At the r2SCAN level, orthorhombic Y₂AgZn₃ in Fmmm, no. 69 shows a reflectance (450 nm) of 36 %, a reflectance (550 nm) of 61 %, a reflectance (633 nm) of 69 % and a reflectance (650 nm) of 69 %.

According to r2SCAN, hexagonal Y₃NiSn₃Ge₂ in P6̄2m, no. 189 has a reflectance (450 nm) of 50 %, a reflectance (550 nm) of 56 %, a reflectance (633 nm) of 56 % and a reflectance (650 nm) of 56 %.

At the r2SCAN level, C14 Laves phase TmRu₂ shows a reflectance (450 nm) of 60 %, a reflectance (550 nm) of 65 %, a reflectance (633 nm) of 66 % and a reflectance (650 nm) of 66 %.

At the r2SCAN level, BaPdZnSn2 in P4/nmm shows a reflectance (450 nm) of 44 %, a reflectance (550 nm) of 44 %, a reflectance (633 nm) of 52 % and a reflectance (650 nm) of 55 %.

At the r2SCAN level, tetragonal CaZn₆Al in P4/mmm, no. 123 shows a reflectance (450 nm) of 66 %, a reflectance (550 nm) of 68 %, a reflectance (633 nm) of 76 % and a reflectance (650 nm) of 75 %.

At the r2SCAN level, hexagonal ScZr₁₁ in P6/mmm, no. 191 shows a reflectance (450 nm) of 58 %, a reflectance (550 nm) of 59 %, a reflectance (633 nm) of 60 % and a reflectance (650 nm) of 60 %.

At the r2SCAN level, NiCu2 in Pnma shows a reflectance (450 nm) of 58 %, a reflectance (550 nm) of 61 %, a reflectance (633 nm) of 64 % and a reflectance (650 nm) of 64 %.

At the r2SCAN level, monoclinic Mg₄Ag₂Au₃ in C2/m, no. 12 shows a reflectance (450 nm) of 74 %, a reflectance (550 nm) of 71 %, a reflectance (633 nm) of 75 % and a reflectance (650 nm) of 77 %.

According to r2SCAN, SmCr2Si2 in I4/mmm has a reflectance (450 nm) of 44 %, a reflectance (550 nm) of 52 %, a reflectance (633 nm) of 52 % and a reflectance (650 nm) of 50 %.

At the r2SCAN level, Hf2PdZn in P4/mmm shows a reflectance (450 nm) of 47 %, a reflectance (550 nm) of 57 %, a reflectance (633 nm) of 58 % and a reflectance (650 nm) of 57 %.

According to r2SCAN+rVV10, tetragonal CuMnTe₂ in P4̄m2, no. 115 has a reflectance (450 nm) of 26 %, a reflectance (550 nm) of 23 %, a reflectance (633 nm) of 14 % and a reflectance (650 nm) of 12 %.

According to r2SCAN, tetragonal YNi₂Zn₂ in I4/mmm, no. 139 has a reflectance (450 nm) of 53 %, a reflectance (550 nm) of 57 %, a reflectance (633 nm) of 63 % and a reflectance (650 nm) of 64 %.

At the r2SCAN+rVV10 level, tetragonal Y₂SnSe in I4₁/amd, no. 141 shows a reflectance (450 nm) of 37 %, a reflectance (550 nm) of 39 %, a reflectance (633 nm) of 39 % and a reflectance (650 nm) of 40 %.

According to r2SCAN, monoclinic Sc₆C₂AsSe₃ in C2/m, no. 12 has a reflectance (450 nm) of 34 %, a reflectance (550 nm) of 40 %, a reflectance (633 nm) of 39 % and a reflectance (650 nm) of 38 %.

According to r2SCAN+rVV10, HfBi2 in I4/mcm has a reflectance (450 nm) of 56 %, a reflectance (550 nm) of 59 %, a reflectance (633 nm) of 56 % and a reflectance (650 nm) of 55 %.

At the r2SCAN level, orthorhombic FePt₂ in Cmcm, no. 63 shows a reflectance (450 nm) of 64 %, a reflectance (550 nm) of 63 %, a reflectance (633 nm) of 64 % and a reflectance (650 nm) of 64 %.